First-principles data

* LuInAl2O6 (R3): LDA (remark: doubtful: it includes the strain energy of another functional's geometry) energy of mixing ΔE_mix (reference states: LuAlO₃ and InAlO₃, both in space group R3c) 14.10 meV/atom